Computed values

At the DFT-HSE06 level, PbPtO4 [I4_1md, no. 109] shows a crystallographic density Dx of 10.60 g/cc, an average nearest-neighbor distance of 2.007 angstrom, a unit-cell edge length a of 6.673 angstrom, a length of lattice vector c of 6.561 angstrom and a mean bond length between the Pb site and its 6 nearest neighbours of 2.132 angstrom.
At the r2SCAN+D3(BJ) level, W3MoO8 [Pmm2, no. 25] shows a crystallographic density Dx of 9.421 g/cc, an average nearest-neighbor distance of 2.025 angstrom, a unit-cell edge length a of 2.810 angstrom, a lattice parameter b of 9.994 angstrom, a length of lattice vector c of 4.867 angstrom and an O–neighbour distance averaged over the 3 closest atoms of 2.031 angstrom.
According to DFT-r2SCAN, WCu [P-1, no. 2] has a crystallographic density Dx of 14.75 g/cc, an average nearest-neighbor distance of 2.583 angstrom, a unit-cell edge length a of 2.662 angstrom, a lattice parameter b of 4.844 angstrom, a length of lattice vector c of 5.028 angstrom and a mean bond length between the Cu site and its 12 nearest neighbours of 2.704 angstrom.
At the DFT-r2SCAN level, AgRuAu2 [I-4m2, no. 119] shows a crystallographic density Dx of 14.92 g/cc, an average nearest-neighbor distance of 2.852 angstrom, a unit-cell edge length a of 4.129 angstrom, a length of lattice vector c of 7.872 angstrom and a mean bond length between the Ag site and its 12 nearest neighbours of 2.875 angstrom.